Simulation summary

At the r2SCAN+SOC level, ordered Bi2Te1.5S1.5 in R3m (remark: The undoped crystal's own electrons and holes change the coefficient by 10 μV/K or more up to 10¹⁹ per cm³ at 300 K, up to 10²⁰ at 600 K and up to 10²⁰ at 900 K, and the second set's often at heavier doping and lower temperature too. Those values, of which some even have their sign reversed, hang on the gap, and on giving electrons and holes the same relaxation time. r2SCAN usually makes a gap too narrow. HSE06 gives these bands a gap of 0.03 eV) shows a undoped conductivity over relaxation time (c, 300 K) of 0.26 ×10¹⁸ per Ω m s, a undoped conductivity over relaxation time (c, 600 K) of 0.45 ×10¹⁸ per Ω m s and a undoped conductivity over relaxation time (c, 900 K) of 0.60 ×10¹⁸ per Ω m s.

At the r2SCAN+SOC level, ordered Sr0.5Ca1.5Sn in Pmc21 (remark: The undoped crystal's own electrons and holes change the coefficient by 10 μV/K or more up to 10¹⁸ per cm³ at 600 K and up to 10¹⁹ at 900 K, and the second set's often at heavier doping and lower temperature too. Those values, of which some even have their sign reversed, hang on the gap, and on giving electrons and holes the same relaxation time. r2SCAN usually makes a gap too narrow. HSE06 gives these bands a gap of 0.57 eV) shows a undoped conductivity over relaxation time (b, 900 K) of 0.21 ×10¹⁸ per Ω m s.

According to HSE06+SOC, Cd4ZnO5 in R3m has a undoped conductivity over relaxation time (600 K) of 0.00022 ×10¹⁸ per Ω m s and a undoped conductivity over relaxation time (900 K) of 0.012 ×10¹⁸ per Ω m s.

At the r2SCAN+SOC level, ordered ZnTe0.8Se0.2 in P3m1 (remark: The undoped crystal's own electrons and holes change the coefficient by 10 μV/K or more up to 10¹⁸ per cm³ at 900 K, and the second set's often at heavier doping and lower temperature too. Those values hang on the gap, and on giving electrons and holes the same relaxation time. r2SCAN usually makes a gap too narrow. HSE06 gives these bands a gap of 1.22 eV) shows a undoped conductivity over relaxation time (c, 600 K) of 0.00016 ×10¹⁸ per Ω m s and a undoped conductivity over relaxation time (c, 900 K) of 0.0025 ×10¹⁸ per Ω m s.

According to r2SCAN+SOC, CaY2S4 in Pnma has a undoped conductivity over relaxation time (a, 900 K) of 2.7e-05 ×10¹⁸ per Ω m s, a undoped conductivity over relaxation time (b, 900 K) of 5e-05 ×10¹⁸ per Ω m s and a undoped conductivity over relaxation time (c, 900 K) of 3.2e-05 ×10¹⁸ per Ω m s.

According to HSE06+SOC, Hf2N2Se in P63/mmc has a undoped conductivity over relaxation time (600 K) of 5.7e-06 ×10¹⁸ per Ω m s.

At the r2SCAN+SOC level, ordered W0.5Mo0.5Se1.5S0.5 in P-6m2 (remark: The undoped crystal's own electrons and holes change the coefficient by 10 μV/K or more up to 10¹⁸ per cm³ at 600 K and up to 10¹⁹ at 900 K, and the second set's often at heavier doping and lower temperature too. Those values, of which some even have their sign reversed, hang on the gap, and on giving electrons and holes the same relaxation time. r2SCAN usually makes a gap too narrow. HSE06 gives these bands a gap of 0.79 eV) shows a undoped conductivity over relaxation time (c, 300 K) of 5.3e-07 ×10¹⁸ per Ω m s and a undoped conductivity over relaxation time (c, 600 K) of 0.00057 ×10¹⁸ per Ω m s.

According to r2SCAN+SOC, Ba3P14 in P21/c has a undoped conductivity over relaxation time (best conducting, 900 K) of 5.9e-05 ×10¹⁸ per Ω m s and a undoped conductivity over relaxation time (second, 900 K) of 3.5e-05 ×10¹⁸ per Ω m s.

At the HSE06+SOC level, Ba5In4Te4S7 in Imm2 shows a undoped conductivity over relaxation time (a, 900 K) of 3.2e-05 ×10¹⁸ per Ω m s, a undoped conductivity over relaxation time (b, 900 K) of 7.5e-06 ×10¹⁸ per Ω m s and a undoped conductivity over relaxation time (c, 900 K) of 1.6e-05 ×10¹⁸ per Ω m s.

According to r2SCAN+SOC, CaPbO3 in Pnma (remark: The undoped crystal's own electrons and holes change the coefficient by 10 μV/K or more up to 10¹⁸ per cm³ at 900 K, and the second set's often at heavier doping and lower temperature too. Those values hang on the gap, and on giving electrons and holes the same relaxation time. r2SCAN usually makes a gap too narrow. HSE06 gives these bands a gap of 1.70 eV) has a undoped conductivity over relaxation time (600 K) of 5.9e-05 ×10¹⁸ per Ω m s.

According to HSE06+SOC, Ba8Bi4OF2 in I4/mmm has a undoped conductivity over relaxation time (c, 300 K) of 4.8e-05 ×10¹⁸ per Ω m s.

At the r2SCAN+SOC level, As2TeSe2 in C2/m (remark: The undoped crystal's own electrons and holes change the coefficient by 10 μV/K or more up to 10¹⁸ per cm³ at 600 K and up to 10¹⁹ at 900 K, and the second set's often at heavier doping and lower temperature too. Those values, of which some even have their sign reversed, hang on the gap, and on giving electrons and holes the same relaxation time. r2SCAN usually makes a gap too narrow. HSE06 gives these bands a gap of 0.91 eV) shows a undoped conductivity over relaxation time (best conducting, 300 K) of 1.2e-05 ×10¹⁸ per Ω m s and a undoped conductivity over relaxation time (second, 300 K) of 8.3e-06 ×10¹⁸ per Ω m s.

At the HSE06+SOC level, SrCuNb2O6F in I-4m2 shows a undoped conductivity over relaxation time (600 K) of 9.2e-05 ×10¹⁸ per Ω m s.

According to HSE06+SOC, Bi2Sn5S8 in P-3m1 has a undoped conductivity over relaxation time (c, 300 K) of 2.0 ×10¹⁸ per Ω m s, a undoped conductivity over relaxation time (c, 600 K) of 2.0 ×10¹⁸ per Ω m s and a undoped conductivity over relaxation time (c, 900 K) of 1.9 ×10¹⁸ per Ω m s.

According to r2SCAN+SOC, CsPdCl3 in Ibam (remark: The undoped crystal's own electrons and holes change the coefficient by 10 μV/K or more up to 10¹⁸ per cm³ at 900 K, and the second set's often at heavier doping and lower temperature too. Those values hang on the gap, and on giving electrons and holes the same relaxation time. r2SCAN usually makes a gap too narrow. HSE06 gives these bands a gap of 3.05 eV; The holes are so heavy that they may hop rather than move in bands, which the calculation assumes) has a undoped conductivity over relaxation time (a, 900 K) of 0.00042 ×10¹⁸ per Ω m s, a undoped conductivity over relaxation time (b, 900 K) of 0.00022 ×10¹⁸ per Ω m s and a undoped conductivity over relaxation time (c, 900 K) of 5.1e-05 ×10¹⁸ per Ω m s.

At the r2SCAN+SOC level, SnSb2Te4 in R-3m (remark: The undoped crystal's own electrons and holes change the coefficient by 10 μV/K or more up to 10¹⁸ per cm³ at 300 K, up to 10¹⁹ at 600 K and up to 10²⁰ at 900 K, and the second set's often at heavier doping and lower temperature too. Those values hang on the gap, and on giving electrons and holes the same relaxation time. r2SCAN usually makes a gap too narrow. HSE06 gives these bands a gap of 0.12 eV) shows a undoped conductivity over relaxation time (a, 300 K) of 0.35 ×10¹⁸ per Ω m s, a undoped conductivity over relaxation time (a, 600 K) of 2.1 ×10¹⁸ per Ω m s, a undoped conductivity over relaxation time (a, 900 K) of 6.0 ×10¹⁸ per Ω m s, a undoped conductivity over relaxation time (c, 600 K) of 0.67 ×10¹⁸ per Ω m s and a undoped conductivity over relaxation time (c, 900 K) of 2.5 ×10¹⁸ per Ω m s.